Calculated properties

formula  symmetry  system  measured  method  calculated largest energy gap near the Fermi level [eV]  calculated E_LUMO − E_HOMO [eV]
ordered Si₀.₅Ge₀.₅  #146  boron at the silicon position (site 3 of 4), 1 in 24  Si0.5Ge0.5 (alloy, amorphous): optical gap 1.43 eV (film, hydrogenated a-Si,Ge:H, about 50 at.% Ge, magnetron sputtered, Tauc plot)  HSE06  0.818  0.000
ordered InP₀.₈Sb₀.₂  #8  neutral native antimony interstitial, 30-atom cell  -  PBEsol  0.273  0.000